- rhombohedral KCsO [R3m]: MACE-MPA-0 (machine-learned potential) (remark: doubtful: it relaxed to a cell whose proportions differ from the given one's by over 8%) Hill shear modulus 3.27 GPa, Hill Young's modulus EH 8.58 GPa, c11 25.35 GPa, c12 11.45 GPa, c13 2.22 GPa, c33 6.15 GPa
- triclinic Al₂Zn₂CaSe₆ [P1]: PET-OMAD-S (machine-learned potential) Hill shear modulus 15.34 GPa, Hill Young's modulus EH 40.02 GPa, ν (Hill average) 0.304, longitudinal wave velocity of the polycrystalline aggregate 3.643 km s⁻¹, S-wave velocity of the polycrystalline material 1.932 km s⁻¹, θD from the mean sound velocity 217.9 K